Simulation summary

HgF₂ (space group Fm3̄m, cubic), under 3 GPa by GGA-PBE -> hole effective mass (harmonic mean over directions) 2.607 m0
AlN, under 1.5 GPa by GGA-PBEsol -> hole effective mass (harmonic mean over directions) 0.654 m0, Hill shear modulus 119.4 GPa, E_Hill 300.7 GPa, elastic modulus C11 386.2 GPa, elastic modulus C12 143.5 GPa; vs lab value: AlN (P63mc) at ambient pressure: shear modulus = 126 GPa (ceramic, hot-pressed); AlN (hexagonal, P63mc) at ambient pressure: Young's modulus = 308 GPa (ceramic); AlN (wurtzite, P63mc) at ambient pressure: C11 = 411 GPa (single crystal, Brillouin scattering), C12 = 149 GPa (298 K)
RbYS2 (space group R-3m) by rVV10 -> hole effective mass (harmonic mean over directions) 0.561 m0
ScAlN2 (space group P3m1), on the lattice of GaAlN2 by GLLB-SC -> hole effective mass (harmonic mean over directions) 2.443 m0